compound & system & method & remark & result \\
\hline
amorphous Ga-Zn oxide (Ga:Zn = 1:1) & O atom (bonded to 4 Zn; 3.43 Å from the defect) at an O vacancy with one H 2.8 Å away (charge -1; as H on metal; the missing O was bonded to 2 Ga and 1 Zn; the metals nearest to the vacant site are Ga at 1.5 Å, Zn at 1.9 Å, Ga at 2.1 Å, Zn at 3.3 Å and Ga at 3.4 Å) & r²SCAN & such values missed their lab check; a learned potential made the glass; metals trap two of the electrons & nuclear quadrupole coupling constant C_Q of ¹⁷O 1.99 MHz; EFG asymmetry parameter η 0.50 \\
amorphous In-Ga-O with In:Ga = 1:5 & O atom (bonded to 1 In and 2 Ga; 2.83 Å from the defect) at interstitial H (charge +1; as a hydroxyl; nearest metals Ga at 2.2 Å, Ga at 2.5 Å, In at 2.6 Å, Ga at 2.8 Å and Ga at 3.0 Å) & HSE06 on r2SCAN geometries & such values missed their lab check; a learned potential made the glass & nuclear quadrupole coupling constant C_Q of ¹⁷O 5.76 MHz \\
amorphous In-Ga-Zn-O (In:Ga:Zn = 5:1:6) & O atom (of a hydroxyl; neighbours Zn at 2.06 Å (which has 4 O), Zn at 2.31 Å (5 O), In at 2.42 Å (6 O); H at 0.971 Å; 0.97 Å from the defect) at an O vacancy holding two H (charge +2; as one H on metal and a hydroxyl; the missing O was bonded to 4 Zn; nearest metals Zn at 1.9 Å, Zn at 1.9 Å, Zn at 2.0 Å, Zn at 2.0 Å and Ga at 3.6 Å) & r²SCAN & such values missed their lab check; a learned potential made the glass & nuclear quadrupole coupling constant C_Q of ¹⁷O -6.27 MHz; EFG asymmetry parameter η 0.46 \\
amorphous In-Ga-Zn-O (In:Ga:Zn = 1:3:6) & O atom (neighbours Ga at 1.84 Å (which has 4 O), Zn at 1.87 Å (4 O), Ga at 1.93 Å (3 O); 2.63 Å from the defect) at an O vacancy holding one H (charge -1; as H on metal; the missing O was bonded to 2 Ga and 2 Zn; nearest metals Zn at 1.8 Å, Zn at 2.2 Å, Ga at 2.7 Å, Ga at 3.1 Å and Ga at 3.4 Å) & HSE06 on r2SCAN geometries & such values missed their lab check; a learned potential made the glass; it may ionize in a larger cell; metals trap two of the electrons, and in HSE06 such forms are almost never as stable as charge +1 & nuclear quadrupole coupling constant C_Q of ¹⁷O 4.35 MHz; EFG asymmetry parameter η 0.60 \\
amorphous In-Ga-Zn-O (In:Ga:Zn = 1:1:2) & O atom (bonded to 3 In and 1 Zn; 2.97 Å from the defect) at an O vacancy with one H 4.3 Å away (charge -1; as H on metal; the missing O was bonded to 2 In and 2 Zn; the metals nearest to the vacant site are In at 1.7 Å, Zn at 1.9 Å, Zn at 2.0 Å, Zn at 2.6 Å and Zn at 3.3 Å) & LAK on r2SCAN geometries & such values missed their lab check; a learned potential made the glass; it may ionize in a larger cell; metals trap two of the electrons, and in HSE06 such forms are almost never as stable as charge +1; includes a lasting rearrangement of the glass & nuclear quadrupole coupling constant C_Q of ¹⁷O -1.95 MHz \\
amorphous In-Ga-Zn-O (In:Ga:Zn = 3:1:1) & O atom (neighbours Ga at 1.97 Å (which has 5 O), In at 2.13 Å (6 O), In at 2.13 Å (6 O), In at 2.60 Å (5 O); 2.71 Å from the defect) at an O vacancy holding two H (charge 0; as two H on metals; the missing O was bonded to 4 In; nearest metals In at 2.1 Å, In at 2.2 Å, In at 2.4 Å, In at 2.6 Å and In at 3.8 Å) & LAK on r2SCAN geometries & such values missed their lab check; a learned potential made the glass; the structure isn't a minimum in HSE06 & nuclear quadrupole coupling constant C_Q of ¹⁷O 2.74 MHz; EFG asymmetry parameter η 0.49 \\
amorphous In-Ga-Zn-O (In:Ga:Zn = 3:2:1) & O atom (bonded to 2 In, 1 Ga and 1 Zn at 1.83 to 2.37 Å), defect-free, melt-quenched sample 8 & r2SCAN with semicore states & such values missed their lab check; a learned potential made the glass & nuclear quadrupole coupling constant C_Q of ¹⁷O 3.52 MHz \\
amorphous Ga-Zn-O with Ga:Zn = 5:1 & O atom (neighbours Ga at 1.80 Å (which has 3 O), Ga at 1.93 Å (4 O), Ga at 1.99 Å (5 O); 2.01 Å from the defect) at an O vacancy holding one H (charge +1; as H on metal; the missing O was bonded to 3 Ga and 1 Zn; nearest metals Ga at 1.7 Å, Ga at 2.1 Å, Ga at 2.3 Å, Zn at 2.8 Å and Ga at 3.5 Å) & r²SCAN & such values missed their lab check; a learned potential made the glass & nuclear quadrupole coupling constant C_Q of ¹⁷O 5.41 MHz; EFG asymmetry parameter η 0.42 \\
amorphous In-Zn-O with In:Zn = 2:1 & O atom (bonded to 4 In at 2.14 to 2.33 Å), defect-free, melt-quenched sample 7 & LAK on r2SCAN geometries & such values missed their lab check; a learned potential made the glass & nuclear quadrupole coupling constant C_Q of ¹⁷O -1.53 MHz \\
amorphous In-Ga-Zn oxide (In:Ga:Zn = 5:1:3) & O atom (bonded to 3 In and 1 Ga; to 2 In and 1 Ga without the defect; 2.84 Å from the defect) at interstitial H (charge -1; as H on metal; nearest metals Zn at 1.7 Å, In at 1.9 Å, In at 2.7 Å, In at 3.3 Å and Ga at 3.3 Å) & HSE06 on r2SCAN geometries & such values missed their lab check; a learned potential made the glass; usually not the lowest form at this charge & nuclear quadrupole coupling constant C_Q of ¹⁷O 4.37 MHz \\
amorphous In-Zn-O with In:Zn = 1:5 & O atom (bonded to 4 Zn; 3.55 Å from the defect) at interstitial H (charge +1; as a hydroxyl; nearest metals Zn at 2.3 Å, Zn at 2.4 Å, Zn at 2.5 Å, Zn at 2.6 Å and Zn at 3.1 Å) & r²SCAN & such values missed their lab check; a learned potential made the glass & nuclear quadrupole coupling constant C_Q of ¹⁷O -1.16 MHz; EFG asymmetry parameter η 0.10 \\
amorphous In-Ga oxide (In:Ga = 3:1) & O atom (bonded to 1 In and 2 Ga; 3.88 Å from the defect) at an O vacancy holding one H (charge +1; as H on metal; the missing O was bonded to 3 In and 1 Ga; nearest metals Ga at 1.8 Å, In at 2.2 Å, In at 2.3 Å, In at 2.8 Å and Ga at 3.4 Å) & HSE06 on r2SCAN geometries & such values missed their lab check; a learned potential made the glass & nuclear quadrupole coupling constant C_Q of ¹⁷O 4.82 MHz \\